| crystal | case | functional | remark | isotropic hyperfine constant a_iso of ¹³⁹La [MHz] | ¹³⁹La dipolar hyperfine term A_dip (A∥ = A_iso + 2A_dip) [MHz] |
|---|---|---|---|---|---|
| A-La2O3 | zinc substitutional on lanthanum (Zn_La), charge 0, spin 1/2, about Cs symmetry, nucleus: La with 7 O at 2.34 to 2.80 Å, 2.8 Å from the atom with the most spin, mean of 2 alike | hybrid DFT (HSE06) | a lower, rearranged state exists; the isotropic part lacks core polarization | -10.8 | -1.03 |